Computed values

| Compound | Symmetry | System | Method | Remark | Calculated direct gap E$_{g}$,dir [eV] | expt. |
|---|---|---|---|---|---|---|
| ordered Ge$_{0.25}$Si$_{0.75}$O$_{2}$ | P$\bar{4}$m2 | at 6 GPa | HSE06@PBE | - | 6.869 | - |
| Cd$_{2}$Cl$_{6}$Zn | P$\bar{3}$m1 | +3% uniaxial strain along [11-20] | PBE+D3(BJ) | - | 3.539 | - |
| cassiterite (tin(IV) oxide) | - | - | GW (G0W0 from PBE) | - | 1.852 | band gap 3.5 eV (n-type electrode) |
| AlInO$_{3}$ | - | 2D slab | HSEsol | - | 2.831 | - |
| Ba2HfZrO6 | P4/mmm | - | DFT (PBE) | - | 3.491 | - |
| MoSn$_{2}$ | P6$_{2}$22 | - | hybrid DFT (HSE06) | doubtful: the step to a band edge, which was taken from another method's bands, may not hold here | 0.805 | - |
| ordered Cd$_{0.875}$Hg$_{0.125}$Te | Cm | - | HSE06@PBE | - | 1.270 | - |
| GeNBr | - | sheet, on the lattice of TiNBr | WC | - | 1.303 | - |
| germanous oxide | P4/nmm | - | GW (G0W0 from PBE) | - | 2.518 | - |
| lanthanum zirconium oxide | Fd$\bar{3}$m | -0.8% uniaxial strain along [001] | HSE06@PBE | - | 5.661 | - |
| InLuO3 | P3m1 | - | DFT (PBE) | - | 1.776 | - |
| SnSi7C8 | P3m1 | - | PBE+D3 | - | 2.627 | - |